{"compound": "SrCuAgGeS3Se", "space_group": "P1, No. 1", "method": "MS0", "V/N [A^3/atom]": 22.5}
{"compound": "VRu2Zn", "space_group": "P4/mmm, No. 123", "method": "DFT (PBEsol)", "V/N [A^3/atom]": 13.1}